DFT results

orthorhombic In$_{2}$GaAlN$_{4}$ in Imm2, orthorhombic, under biaxial strain of +2% in the (001) plane by SevenNet-l3i5 (machine-learned potential) -> strain energy E$_{s}$ 5.242 meV/atom, direction-averaged in-plane stress σ$_{ip}$ (positive for tension) 3.014 GPa
Zn5OTe4 in I-4 by r2SCAN -> mean atomic volume 24 A^3/atom
Ta5Bi in Cmmm by r2SCAN -> mean atomic volume 19 A^3/atom
tetragonal Pd$_{9}$InSn$_{2}$ in P4/mmm, tetragonal by PET-OMat-S (machine-learned potential) -> mean atomic volume 16 A^3/atom